First-principles data

## gallium mononitride, V_N-V_Ga complex, charge +3, spin 3/2, about Cs symmetry, nucleus: Ga with 4 N at 1.94 to 1.95 Å, 3.51 Å from the atom with the most spin, mean of 2 alike
HSE06 results
remark: a state with opposed spins is lower; the ground state is unsure; the sign means little, as η is near 1
quadrupole coupling eQVzz/h of ⁶⁹Ga: 2.26 MHz
field-gradient asymmetry η: 0.90

## the reaction IrI2* → IrI* + I* on Ir(111)
rev-vdW-DF2 results
remark: this method puts whole depositions too far uphill
reaction energy (each species adsorbed separately): -0.09 eV

## aqueous reaction H2F2O2Si2 (SMILES F[Si]1(F)O[SiH2]O1) + H2O → SiF2(OH)(OSiH2OH), 1 M undissociated species in pure water, implicit solvent only
ωB97M-V/C-PCM//B3LYP-D4 results
remark: checked against only a few measurements
Gibbs energy of reaction at 25 °C: -109.1 kJ/mol

## C (space group Fd-3m), O on C's site, charge -2, atom: C with 3 C at 1.45 to 1.46 Å, 2.1 Å from the defect
PBEsol ΔSCF on r²SCAN geometries results
remark: such values missed their lab check
core-level C 1s binding-energy shift (relative to the perfect crystal): -5.48 eV

## otherwise H-passivated Si(001)-2×1 surface with rebonded SB steps, reaction Si3H8(g) → Si2H5* + SiH3* (dissociative adsorption) at the two atoms of the upper terrace's last dimer (bare Si and bare Si), 4.73 nm² surface cell
RPBE//r²SCAN+rVV10 results
remark: r2SCAN+rVV10 missed its lab check on barriers
activation barrier (from the adsorbed state): 0.27 eV
transition-state energy (relative to the separated reactants): 0.62 eV
reverse barrier: 2.35 eV
overall barrier (largest rise from any state to a later one): 0.62 eV

## NaCl-type MgO with 2 Ca substituted for Mg per 16 formula units, 1 SQS cell, stress = 0
HSE06 on r²SCAN+rVV10 geometries results
remark: not checked against measurements
energy relative to 0.875 rock-salt MgO + 0.125 rock-salt CaO: 106.6 meV per formula unit

## reaction SiH4* + Cl* → SiH3* + HCl* on Ni/Si-terminated NiSi(010) (axes b < a < c)
harmonic transition-state theory on r²SCAN+rVV10//rev-vdW-DF2 results
remark: the same calculation in rev-vdW-DF2 missed its lab check on barriers
log10 of the forward rate constant in s⁻¹ (200 °C, per site at unit coverages): -0.9
log10 of the forward rate constant in s⁻¹ (300 °C, per site at unit coverages): 1.6
log10 of the forward rate constant in s⁻¹ (400 °C, per site at unit coverages): 3.4

## alpha-quartz SiO2 (space group P3221), interstitial H next to interstitial O, net spin 1 μB at charge 0 and 0 μB at charge -1, in a metastable form at charge 0
HSE06 results
remark: such values missed their lab check
relaxation energy (charge 0, from the geometry of charge -1): 1.61 eV
relaxation energy (charge -1, from the geometry of charge 0): 2.44 eV

## P on an interfacial Si site (coincidence interface, Si-terminated CoSi2(111) / β-Si3N4(0001)), one solute per 0.49 nm² of interface, lattice-matched at 4:1 surface cells with a 0° twist, mismatch strain of -1.2% and -1.2% taken up by Si3N4
RPBE results
remark: the same calculation in r2SCAN missed its lab check; an idealized interface, with no sites tried inside the Si3N4; the fracture surfaces are metastable
Rice-Wang change in the work of separation per solute atom (negative if embrittling) (solute on the CoSi2 fracture surface): -0.88 eV

## the gas-phase dissociative ionization e⁻ + HfCpCl3 → HfCpCl2 + Cl⁺ + 2 e⁻
ωB97M-V//ωB97X-D3(BJ) results
remark: not checked against measurements
thermochemical threshold energy at 0 K: 18.04 eV

## SiHI2⁺ + Br + 2e⁻ channel in electron ionization of gaseous SiHBrI2
r²SCAN-D4//ωB97X-D3(BJ) results
remark: not checked against measurements
thermochemical threshold energy at 0 K: 11.13 eV

## the reaction Al(CH3CH(CH2)CH3)(acac)* → Al(CH3CH(CH2)CH3)* + acac* on Al-terminated θ-CuAl2(001), acac: acetylacetonate
r²SCAN+rVV10//rev-vdW-DF2 results
remark: the same calculation in rev-vdW-DF2 missed its lab check; DFT didn't follow the whole path
activation barrier from the adsorbed reactant: 0.95 eV

## surface reaction CH2CHCCH_ads → CH2CHCC_ads + H_ads on single-crystal Mo(110)
optB88-vdW//rev-vdW-DF2 results
remark: the same calculation in rev-vdW-DF2 missed its lab check
activation barrier from the adsorbed reactant: 1.18 eV
energy of the transition state relative to the gas-phase reactant: -3.46 eV

## gaseous GeCl2I2, name: dichlorodiiodogermane
binary-encounter-Bethe (BEB) theory on Hartree-Fock orbitals with an ωB97M-V threshold results
remark: not checked against measurements
electron-impact ionization rate coefficient (Maxwellian electrons, kT = 2 eV): 5.5e-16 m³/s
electron-impact ionization rate coefficient (Maxwellian electrons, kT = 3 eV): 4.7e-15 m³/s
electron-impact ionization rate coefficient (Maxwellian electrons, kT = 5 eV): 3e-14 m³/s
electron-impact ionization rate coefficient (Maxwellian electrons, kT = 10 eV): 1.5e-13 m³/s

## Al2O3 (amorphous, 7.2 surface F per nm²), surface Al atom (bonded to F and 3 O, and to N of the adsorbate; 1.5 Å below the adsorbate-free surface's top heavy atom) beside intact adsorbed SiMe3(NMe2), surface coverage 0.90 nm⁻²
r²SCAN ΔSCF on r²SCAN+rVV10 geometries results
remark: its lab check passed, but had no case like this; one small patch, and a learned potential made the glass; the surface is metastable, as it has a lower form; a bond of the surface opens
core-level Al 2p3/2 binding-energy shift (relative to the substrate's own line): 0.54 eV
initial-state part of the Al 2p3/2 shift (relative to the substrate's own line): 0.57 eV
final-state (screening) part of the Al 2p3/2 shift (relative to the substrate's own line): -0.03 eV

## clean (100)-oriented TiN surface, pyrrole adsorbed, in-plane cell area 1.16 nm², pressure of the gas 10 Pa
transition-state theory on r²SCAN+rVV10 results
remark: not checked against measurements
log10 of the equilibrium fractional coverage by the intact molecule, ignoring reactions (250 °C): -5.0